Simulation summary

formula, space group, method, magnetization M [μB per atom]
Pd1 Se6 Ta2, C2/m, optB86b-vdW, 0.0